Simulation summary

Compound & Case & Method & Remark & Reaction energy with each species adsorbed separately [eV] \\
\hline
loss of one O atom from adsorbed CF2O to the Ru(0001) surface, leaving CF2* and O* & - & optB88-vdW//rev-vdW-DF2 & not checked against measurements & -0.55 \\
reaction Rh(Me-amd)* → Rh* + Me-amd* on Rh(111) & Me-amd: N,N'-dimethylacetamidinate & optB88-vdW//rev-vdW-DF2 & this method puts whole depositions too far uphill & 0.03 \\
reaction MoCp2Cl2* + AlH3* → MoCp2Cl* + AlH3Cl* on Mo(110) & - & optB88-vdW//rev-vdW-DF2 & this method puts whole depositions too far uphill; a bond is so stretched that an adsorbate may be little more than its pieces & -2.59 \\
the reaction CH3OH* → CH3O* + H* on Si-terminated tetragonal MoSi2(112) & - & RPBE//rev-vdW-DF2 & not checked against measurements & -1.35 \\